First-principles data

Crystal; Symmetry; Functional; Remark; Result; observed
orthorhombic Cs₄KNiO₄; Pbca, no. 61; Boltzmann equation in r2SCAN+U; without scattering by spins; "ratio of κph along the most conductive direction to that along the least conductive (300 K, Boltzmann equation, r²SCAN+U) 1.66; κ_lat along the lowest-conductivity axis (T = 300 K, BTE, r²SCAN+U) 0.33 W/m-K; mean phonon thermal conductivity κph at 300 K calculated using r2SCAN with a Hubbard U correction 0.43 W/m-K"; -
(010)-oriented orthorhombic TlYSiO₄ surface; Pnma, no. 62; r2SCAN; -; surface energy per unit area 0.36 J m⁻²; -
rhombohedral Cu₂SeS; R3m, no. 160; r2SCAN+rVV10; -; average volume per atom 18.1 Å3/atom; -
Y2WO6; P2/c; r2SCANh; -; enthalpy of formation -3.32 eV/atom; formation enthalpy -2929 kJ/mol